DFT results

When an isolated Os adatom on W(110) is calculated with r²SCAN+rVV10 (remark: this method missed its lab check on barriers), the adatom migration barrier for hopping in the most favourable direction is 1.047 eV.